r2SCAN meta-GGA gives the Al_{C}–O_{C} pair in C (carbon) (Fd3̄m, #227) (lowest-energy configuration for each charge state) a relaxation volume in charge state -1 with the Fermi level at the valence band maximum of 11.5 Å3, a relaxation volume in charge state -1 with the Fermi level at the conduction band minimum of 10.7 Å3, a (dE_f/dε_∥)_min over orientations, (001) biaxial strain, tension positive, q = -1, E_F = E_VBM of -712 meV/%, a maximum dE_f/dε over defect orientations for biaxial tensile strain in the (001) plane, q = -1, E_F at the VBM of -314 meV/%, a dE_f/dε for uniaxial stress ∥ [110] (ε > 0 in tension, q = -1, E_F = E_VBM, min. over orientations) of -459 meV/% and a max ∂E_form/∂ε for [110] uniaxial stress, tension positive, maximum taken over orientations, charge state q = -1, ε_F = VBM of -90 meV/%.
HSE06 hybrid DFT gives Hᵢ in alpha-quartz germanium oxide (P3₁21, #152) (lowest-energy configuration for each charge state) (remark: not checked against measurements) a relaxation volume in charge state +1 with the Fermi level at the valence band maximum of -1.3 Å3, a relaxation volume in charge state +1 with the Fermi level at the conduction band minimum of 7.6 Å3, a ∂E^f/∂ε_biax, (001) plane, tensile ε > 0, q = +1, E_F = VBM of 19 meV/%, a dE_f/dε for uniaxial stress ∥ [100] (ε > 0 in tension, q = +1, E_F = E_VBM, min. over orientations) of -9 meV/% and a max ∂E_form/∂ε for [100] uniaxial stress, tension positive, maximum taken over orientations, charge state q = +1, ε_F = VBM of 19 meV/%.
DD-r2SCAN predicts that the F_{O}–Hᵢ pair in rhombohedral lanthanum aluminum oxide (R3̄c, #167) (lowest-energy configuration for each charge state) (remark: rough, as the host's stress is far from linear; not checked against measurements) has a relaxation volume ΔV_rel of the 0 charge state of 8.5 Å3, a strain derivative of the formation energy in charge state 0 under tensile biaxial strain in the (001) plane of -219 meV/%, a strain derivative of the defect formation energy for uniaxial stress along [100] (tensile strain positive), charge state 0, minimum over defect orientations of -237 meV/% and a strain derivative of the defect formation energy for uniaxial stress along [100] (tensile strain positive), charge state 0, maximum over defect orientations of 58 meV/%.
r2SCAN meta-GGA predicts that F trapped at a vacancy of Ta in TaN (P-62m) (the lowest of the inequivalent Ta sites, F next to 3 Ta and 6 N) (remark: rough, from a coarse k-mesh) has a relaxation volume of 1.7 Å3.
r2SCAN meta-GGA predicts that the S_{Si}–Vac_{Si} pair in 4H-carborundum (P6₃mc, #186) (in the most stable geometry along its diffusion pathway) (remark: a rival form or path lies close; not checked against measurements) has a relaxation volume in charge state -2 with the Fermi level at the valence band maximum of -0.9 Å3 and a relaxation volume in charge state -2 with the Fermi level at the conduction band minimum of -1.7 Å3.
r2SCAN meta-GGA predicts that Rh_{Ti} in TiSi₂ (titanium disilicide) (Fddd, #70) (axes labelled so that c > b > a) has a ΔV_rel, 192-site supercell of -4.3 Å3, a separation between the defect atom and its nearest Si neighbour of 2.53 Å and a Bader charge of the Rh defect atom of -0.77 e.
DFT (PBEsol) gives Re on Pt's site in Pt (Fm-3m) (remark: this method missed its lab check) a relaxation volume of -0.9 Å3, a formation energy sensitivity to equibiaxial tensile strain in the (111) plane, ∂E_form/∂ε of 13 meV/% and a formation energy change per unit tensile strain under [100] uniaxial stress of 3 meV/%.
HSE06 hybrid DFT predicts that Wᵢ in GaAs (gallium(III) arsenide) (lowest-energy configuration for each charge state) has a relaxation volume ΔV_rel of the 0 charge state of 6.3 Å3, a strain derivative of the formation energy in charge state 0 under tensile biaxial strain in the (001) plane of -32 meV/% and a strain derivative of the defect formation energy under uniaxial tension along [110], charge state 0 of -16 meV/%.
HSE06 hybrid DFT gives Arᵢ in Ge (germanium) (in the most stable geometry along its diffusion pathway) (remark: the same calculation in r2SCAN missed its lab check) a relaxation volume ΔV_rel of the 0 charge state of 29.1 Å3.
r2SCAN meta-GGA gives Al on Sc's site in ScAl (Pm-3m) a ΔV_rel, 216-site supercell of -5.5 Å3, a separation between the defect atom and its nearest Al neighbour of 2.83 Å and a Bader charge of the Al defect atom of -0.22 e.
HSE06 hybrid DFT gives the Si_{Ga}–Oᵢ pair in InGaZnO₄ (indium gallium zinc oxide) (P2/m, #10) (ordered-cation model, ground-state structure for each q) (remark: the pair may not be bound; not checked against measurements) a relaxation volume in charge state +2 with the Fermi level at the valence band maximum of 11.1 Å3 and a relaxation volume in charge state +2 with the Fermi level at the conduction band minimum of 18.5 Å3.
DFT (PBEsol) gives the Ga_{Al}–Vac_{Al} pair in alpha-aluminium oxide (in the most stable geometry along its diffusion pathway) (remark: a rival form or path lies close; not checked against measurements) a relaxation volume in charge state -3 with the Fermi level at the valence band maximum of 9.4 Å3 and a relaxation volume in charge state -3 with the Fermi level at the conduction band minimum of -15.1 Å3.